Experiment gives undoped ZnS (zinc blende, F-43m) a band gap of 3.68 eV (direct, bulk). We ran DFT-LDA on scandium on the zinc site (ScZn) in zinc blende ZnS in F-43m (1-in-27 replacement) (remark: doubtful: the moment doesn't fit the electron count, so bands are partly filled on this k-mesh) and found that its theoretical maximum gap around the Fermi energy is 1.963 eV and its theoretical energy of the lowest unoccupied state relative to the highest occupied state is 0.000 eV.
When Pb4SeTe3 in Cmmm is calculated with r2SCAN+rVV10, the theoretical maximum gap around the Fermi energy is 0.729 eV and the theoretical energy of the lowest unoccupied state relative to the highest occupied state is 0.729 eV.
We ran DSH on neutral antisite tellurium on the sulfur sublattice (TeS) (site 3 of 3) in In2Ga2S3Te in P3m1 (32-site supercell) and found that its theoretical maximum gap around the Fermi energy is 1.628 eV and its theoretical energy of the lowest unoccupied state relative to the highest occupied state is 1.628 eV.
When barium on the potassium site (BaK) (site 2 of 2) in K2PbHgCl6 in R3 (1-in-6 replacement) is calculated with r²SCAN, the theoretical maximum gap around the Fermi energy is 1.482 eV and the theoretical energy of the lowest unoccupied state relative to the highest occupied state is 0.496 eV.
When Y substituting for Sc in Sc3IrO6 in R-3 (1 in 12) is calculated with HSE, the theoretical maximum gap around the Fermi energy is 3.853 eV and the theoretical energy of the lowest unoccupied state relative to the highest occupied state is 3.853 eV.
When TaS4 in C2/c is calculated with HSE06+D3(BJ), the theoretical maximum gap around the Fermi energy is 1.117 eV and the theoretical energy of the lowest unoccupied state relative to the highest occupied state is 1.117 eV.
We ran r2SCAN+rVV10 on cadmium on the aluminum site (CdAl) (site 2 of 2) in InGaAlSb3 in Pm (1-in-4 replacement) and found that its theoretical maximum gap around the Fermi energy is 0.422 eV and its theoretical energy of the lowest unoccupied state relative to the highest occupied state is 0.000 eV.
We ran HSE on Al substituting for Ge in a sheet of GeO (6.25% Al) and found that its theoretical maximum gap around the Fermi energy is 1.842 eV, its theoretical energy of the lowest unoccupied state relative to the highest occupied state is 1.842 eV, its M_tot per cell is 1 Bohr magnetons and its highest spin moment of any atom is 0.095 Bohr magnetons.
When a neutral zinc self-interstitial (Zn_i) in Ba3ZnO4 in R-3c (32-site supercell) is calculated with DD-RSH-CAM, the theoretical maximum gap around the Fermi energy is 3.521 eV and the theoretical energy of the lowest unoccupied state relative to the highest occupied state is 3.521 eV.
When lead on the indium site (Pb_In) in indium vanadate-V (1-in-4 replacement) is calculated with r²SCAN, the theoretical maximum gap around the Fermi energy is 1.054 eV and the theoretical energy of the lowest unoccupied state relative to the highest occupied state is 0.000 eV.
In experiments on undoped Zn0.5Mg0.5Ga2O4 (alloy, spinel, Fd-3m), the optical gap is 4.75 eV (single crystal, pseudo-direct, optical absorption). When a neutral oxygen monovacancy (VO) (next to 3 Ga and 1 Mg) in MgZnGa4O8 in C2/m (28-site supercell) is calculated with HSE, the theoretical maximum gap around the Fermi energy is 2.069 eV and the theoretical energy of the lowest unoccupied state relative to the highest occupied state is 2.069 eV.
We ran HSE on GeSb4S7 in P-3m1 and found that its theoretical maximum gap around the Fermi energy is 0.689 eV and its theoretical energy of the lowest unoccupied state relative to the highest occupied state is 0.689 eV.
We ran r²SCAN on a neutral Cd vacancy (site 1 of 3) in MgCdSSe in P3m1 (48-atom cell) and found that its theoretical maximum gap around the Fermi energy is 1.964 eV and its theoretical energy of the lowest unoccupied state relative to the highest occupied state is 0.000 eV.
When a neutral sulfur monovacancy (VS) (site 2 of 5) in Cd2Zn3S5 in Cm (30-site supercell) is calculated with HSE, the theoretical maximum gap around the Fermi energy is 2.548 eV and the theoretical energy of the lowest unoccupied state relative to the highest occupied state is 2.548 eV.
When Ca4GeSe5 in I4 is calculated with HSE, the theoretical maximum gap around the Fermi energy is 2.854 eV and the theoretical energy of the lowest unoccupied state relative to the highest occupied state is 2.854 eV.
When neutral antisite sulfur on the selenium sublattice (SSe) (site 2 of 6) in Sn3GeS2Se6 in P3m1 (36-site supercell) is calculated with B3LYP, the theoretical maximum gap around the Fermi energy is 1.137 eV and the theoretical energy of the lowest unoccupied state relative to the highest occupied state is 1.137 eV.